Formula  Space group  System  Functional  Formation energy [eV per atom]  experimental value
Ag2CdGeSe3S  Cm, monoclinic  -  HSE06+D3  -0.4  -
ZnAs  Pbca  -  r2SCAN+D4  -0.2  -
NaCl-type baria  -  -  r2SCAN+rVV10  -2.8  formation enthalpy -2.892 eV/atom (rock-salt, 298 K)
Ce2Ni3Ru3B4  P2/m, monoclinic  -  r²SCAN  -0.5  -
V36C23S  Pmm2, orthorhombic  without spin polarization  r²SCAN  -0.6  -
Ba2Cu2HfS5  C2/m  -  r2SCANh  -1.7  -
Ca5CePd6  Amm2  -  r²SCAN  -0.7  -
Ti3P  Cmcm  -  r²SCAN  -0.9  -
HfTiGe4  Amm2, orthorhombic  -  r²SCAN  -0.4  -
vacancy-ordered double perovskite rubidium hexabromostannate(IV)  -  -  r2SCAN+rVV10  -1.4  -
spinel MgRh2O4  -  -  HSE  -1.5  -
LuPa2O6  Immm, orthorhombic  -  r²SCAN  -3.9  -
Ce2Ni2Zn  Immm, orthorhombic  -  r2SCAN+rVV10  -0.3  -
HoCo2Ga3  Cmcm, orthorhombic  -  r²SCAN  -0.4  -
CaAg4MgS4  P-3m1, trigonal  -  r²SCAN  -0.8  -
Fe29InO40  I-4, tetragonal  -  r2SCAN+U  -1.7  -
Pd3Bi2S2  I213, cubic  -  r2SCAN+rVV10  -0.4  -
Ge2As2Se5  P-3m1, trigonal  -  optB86b-vdW  -0.2  -
Ti4N  P2/m, monoclinic  -  r²SCAN  -0.8  -
HfNbTe4  P-3m1, trigonal  -  r2SCAN+rVV10  -0.7  -
PtAl7W12O48  P1, triclinic  -  r²SCAN  -2.5  -
potassamide (KNH2)  P21/m, monoclinic  -  rev-vdW-DF2  -0.4  formation enthalpy -128.9 kJ/mol (single crystal, 298 K)
La2NiAl6Si4  R-3m  -  r²SCAN  -0.5  -
LaIr2P  P6222, hexagonal  -  r²SCAN  -1.1  -